Calculations on B in an interstitial position (B_i) in monoclinic zirconia with r2SCAN yield a Bader charge of the B atom (defect charge +3) of 2.39 e, a Bader charge of the B atom (defect charge +1) of 1.17 e and a Bader charge of the B atom (defect charge -1) of 0.45 e.

With r²SCAN+rVV10, we obtain for B on P's site in zinc-blende InP (F-43m) (remark: this charge state isn't settled) a Bader charge of the B atom (defect charge 0) of -0.74 e.